Computed values

formula & space group & system & functional & remark & result \\
\hline
NiFeLa$_{2}$Ge$_{4}$ & Amm2 & - & r2SCAN+rVV10 & - & density of states within about 0.4 eV of the Fermi level 0.503 states/eV per atom; spin polarisation near the Fermi level -22.27 %; largest spin moment on one atom 2.460 μB \\
Nb$_{4}$Pb$_{2}$Sr$_{3}$O$_{15}$ & P3m1 & - & DFT-r2SCAN & - & hole mass (harmonic mean over directions) 1.648 m_e \\
CrNb$_{4}$N$_{5}$ (110) & I4/m & film thickness 9.7 Å & DFT-HSE06 & - & magnetic moment 0.3 μB per atom \\
InB$_{4}$Sb$_{5}$ & Cm & neutral missing B atom (site 1 of 2), 30-atom simulation cell & DFT-r2SCAN & - & mean outward shift of the defect site's first shell of neighbours -0.078 Å; largest shift of a host atom 0.356 Å \\
Ga$_{3}$La$_{3}$Ge (010) & Imm2 & film thickness 6.6 Å & DFT-PBEsol & - & density of states within about 0.2 eV of the Fermi level 0.986 states/eV per atom \\
B$_{3}$N$_{2}$As (100) & I$\bar{4}$m2 & film thickness 8.5 Å & DFT-PBEsol & doubtful & work function 4.0 eV \\
HgCdTe$_{2}$ & - & substitutional Ga impurity at the Hg site in a sheet, on 1 of 8 sublattice sites & DFT-r2SCAN & - & computed widest gap near the Fermi level 0.809 eV; computed gap between filled and empty levels 0.000 eV \\
IrLaGe$_{2}$Si (100) & I4mm & film thickness 6.6 Å & r2SCAN+SOC & - & surface energy 1.1 J/m² \\
Pt$_{7}$Hf & I4/mmm & - & PET-OMat-S (machine-learned potential) & - & volume 16 Å³ per atom \\
Pd$_{2}$BaGe (11$\bar{2}$0) & P6$_{3}$/mmc & film thickness 4.4 Å & DFT-HSE06 & doubtful & electron affinity 3.0 eV \\
Ti$_{7}$ZrC$_{4}$ & Pm & neutral missing Ti atom (site 5 of 5), 36-atom simulation cell & DFT-PBEsol & - & density of states within about 0.4 eV of the Fermi level 0.650 states/eV per atom \\
Ca2CuFeO3S & P4/nmm & (100) surface, 7.5 Å film & DFT-HSE06 & - & magnetic moment 0.6 μB per atom \\